First-principles data

formula & space group & system & theory & remark & result \\
\hline
gaseous Zr(SiH3)(OMe)3 & - & name: trimethoxo(silyl)zirconium & binary-encounter-Bethe (BEB) theory on G0W0 levels//ωB97X-D3(BJ) & not checked against measurements & electron-impact total ionization cross section (TICS) at 70 eV 24.4 Å²; electron-impact total ionization cross section (TICS) at 100 eV 23.7 Å²; electron-impact total ionization cross section (TICS) at 200 eV 18.9 Å²; electron-impact total ionization cross section (TICS) at 500 eV 11.2 Å²; electron-impact total ionization cross section (TICS) at 1000 eV 6.79 Å² \\
V_O near the a-ZrO$_2$/a-Al$_2$O$_3$ interface & - & distance to interface 1 = 0.1 Å, in a-Al$_2$O$_3$, nearest neighbors 2 × Al, 1 × Zr & TASK & one site in one model; one charge is only metastable; the same calculation in HSE06 missed its lab check & (-1/-2) charge transition level above the VBM of amorphous ZrO$_2$ 4.93 eV \\
gallium interstitial close to the amorphous Al$_2$O$_3$/amorphous InGaZn$_4$O$_7$ interface & - & located 0.2 Å inside the amorphous Al$_2$O$_3$ layer from interface 1, coordinated by 4 O at charge +3 and by 3 O + 2 Zn at charge +1 & hybrid DFT (HSE06) & one site in one model & net spin magnetic moment in charge state +1 0.00 Bohr magnetons; nearest-neighbor distance of the Ga atom, to O, charge state +1 1.884 Å; Q(Ga) from IAO analysis, charge state +1 0.25 e \\
atomic carbon adsorbed as a layer on Rh(100) & - & 1.16 nm² of surface per periodic cell & r2SCAN+rVV10//rev-vdW-DF2 & - & average formation energy per adsorbate with respect to CH$_4$ and H$_2$ gases, 12.0 adsorbates/nm² 1.35 eV \\
boron adatom on boron-precovered iridium (211) (3.7 × 10¹⁴ preadsorbed atoms/cm²) & - & 1.09 nm² of surface per periodic cell & r2SCAN+rVV10//rev-vdW-DF2 & the same calculation in rev-vdW-DF2 missed its lab check on clean surfaces & formation energy referenced to gas-phase BH$_3$ and H$_2$ -1.31 eV; ΔΔE_ads vs. clean surface (positive = weaker binding) 1.18 eV \\
fluorinated α-Al$_2$O$_3$(1$\bar{1}$02) with 8.2 terminal and 8.2 bridging F per nm² & - & surface O atom (bonded to 3 Al; 2.5 Å below the adsorbate-free surface's top heavy atom; one of 2 alike) beside reacted HfCl4 (split into Cl3Hf (on F) and Cl (on Al)), surface concentration Γ = 0.82 nm⁻² & r2SCAN on r2SCAN+rVV10 geometries & the surface is metastable, as it has a lower form; other products may be lower & Q$_{Bader}$ of O (ground state) -1.63 e; Bader charge on core-ionised O, counting the hole's positive charge -0.91 e \\
OH-terminated α-cristobalite SiO$_2$(101) with 4.9 OH nm⁻² as single silanols & - & reaction Zn-O-H* + LaCp3 → Zn-O-La(C5H5)2* + CpH (next cycle's ligand exchange; following O-H* + ZnMe2 → O-ZnMe* + CH4 and then O-ZnMe* + H2O → O-Zn(OH)* + CH4; the grafted Zn is bonded to one O and one OH of the surface), calculated in a cell of 1.63 square nanometers & HSE06-D3(BJ)//r2SCAN+rVV10 & - & calculated initial band gap E$_g$ of the thin slab with its surface states 6.74 eV; vacuum-aligned highest occupied eigenvalue of the initial slab -8.38 eV; E$_{LUMO}$ of the slab vs. vacuum (before the step) -1.64 eV \\
zinc-blende Si$_{0.5}$Ge$_{0.5}$ & - & (P$_{Si}$–V$_{Si}$) defect complex, chemically ordered alloy, total spin moment of 2 μ_B in the -1 charge state and 1 μ_B in the -2 charge state & HSE06 + one-dimensional multiphonon theory & the same atoms are lower as another defect; the spin is unsure; from an extrapolated curve; other routes probably dominate; such values missed their lab check badly, and real capture can be far faster & hole trapping cross-section at 300 K, direct multiphonon mechanism, trap charge -2 before capture 9.4e-23 cm²; hole trapping cross-section at 450 K, direct multiphonon mechanism, trap charge -2 before capture 2.3e-20 cm²; nonradiative hole capture coefficient at 300 K, direct multiphonon emission, for a centre initially in charge state -2 1.6e-15 cm³/s; local Arrhenius activation energy of the cross-section for capturing a hole at charge -2, near 300 K 0.38 eV \\
ScAl & Pm-3m & dissolved La, rich limits set by the pure elements or spontaneous vacancies, ignoring other compounds & DFT (r2SCAN) & this method missed its lab check; may not be converged with the cell's size; this route is in doubt & activation energy for Sc-vacancy-mediated diffusion at equilibrium under Sc-rich conditions, referenced to the most stable site 2.85 eV; Q (V_Al mechanism, equilibrium, Sc-rich, from the most stable site) 3.30 eV; Q (V_Sc mechanism, equilibrium, Al-rich, from the most stable site) 1.87 eV; activation energy for Al-vacancy-mediated diffusion at equilibrium under Al-rich conditions, referenced to the most stable site 6.26 eV \\
(110) surface of silicon with every outermost atom terminated by a single fluorine atom & - & etch step (*Si)(*SiF)2SiF + NH3(g) → (*Si)(*SiF)2Si(NH2) + HF(g) (NH3 replacing F), computational cell spanning 1.25 nm² in the surface plane & RPBE//r2SCAN+rVV10 & not checked against measurements & adsorption energy E$_{ads}$ before reaction (negative = exothermic) -0.19 eV; reaction energy from separated reactants to separated products 0.62 eV; energy of the adsorbed products relative to the separated reactants 0.64 eV; desorption energy of the gas-phase product -0.02 eV \\
bare (110)-oriented rutile SnO$_2$ surface & - & etch step *OH + *OH → *O + H2O(g) (H2O forming from OH and a neighbouring OH; once the site has reacted with 2 HCl), computational cell spanning 1.29 nm² in the surface plane & transition-state theory on r2SCAN+rVV10 & not checked against measurements; sensitive to the slab's thickness; the initial surface may have a lower form; the products lie above the transition state & log₁₀[k(25 °C)/s⁻¹] for the barrier-crossing step -24.6; log₁₀[k(250 °C)/s⁻¹] for the barrier-crossing step -8.2; log₁₀[k(600 °C)/s⁻¹] for the barrier-crossing step 0.5 \\
amorphous In-Ga-O with In:Ga = 1:2 & - & O atom (bonded to 1 In and 2 Ga at 1.82 to 2.14 Å), pristine, quenched model 4 & DFT (r2SCAN) & such values missed their lab check; a learned potential made the glass & ¹⁷O quadrupolar coupling constant C_Q 5.79 MHz; electric-field-gradient (EFG) asymmetry η 0.39 \\
amorphous indium gallium zinc oxide with an atomic ratio of In:Ga:Zn = 1:2:1 & - & O atom (bonded to 2 Ga and 1 Zn; 2.72 Å from the defect) at interstitial H (charge +1; as a hydroxyl; nearest metals Zn at 2.4 Å, Ga at 2.4 Å, In at 2.6 Å, In at 2.6 Å and In at 2.7 Å) & DFT (r2SCAN) & such values missed their lab check; a learned potential made the glass & ¹⁷O quadrupolar coupling constant C_Q 4.58 MHz; electric-field-gradient (EFG) asymmetry η 0.80 \\
gas-phase C$_2$H$_4$⁺ formation via e⁻ + ZrCl$_4$(C$_2$H$_4$) → ZrCl$_4$ + C$_2$H$_4$⁺ + 2e⁻ & - & - & CCSD(T)//ωB97X-D3(BJ) & not checked against measurements & 0 K thermochemical limit for the reaction 10.66 eV \\
reaction Al(N(CH3)2)2(Me-amd)* → Al(N(CH3)2)2* + Me-amd* on Al/Cu-terminated η2-CuAl(001) (axes b < c < a) & - & Me-amd: N,N'-dimethylacetamidinate & RPBE//rev-vdW-DF2 & the barrier may be too low, as DFT didn't follow the whole path & activation energy from the adsorbed reactant 0.79 eV; transition-state energy relative to the gas-phase reactant -0.09 eV \\
zinc-blende AsGa & - & (C$_{As}$–Ga$_{As}$) defect complex, q = +1, point group Cs & RPBE at r2SCAN's lattice & the structure may be metastable in r2SCAN; the ground state's spin is unsure & ⟨d(C–Ga)⟩ (defect C, 4 neighbors, 64-site cell, 1 k-point) 2.031 Å \\